First-principles data

Within r2SCAN, Cu4ScY2Ge2Si2 (Immm) is found to have a Ge quadrupolar coupling constant CQ (absolute value) of 45.0 MHz, a highest NQR transition frequency for Ge of 7.34 MHz, a Vzz(Si) of 2.42 ×10²¹ V/m² and an EFG asymmetry parameter η at the Si site of 0.43.